Computed values

We ran LDA (VWN) on CoIr3 (P4/mmm) and found that its net magnetic moment is 0.0 μB/atom.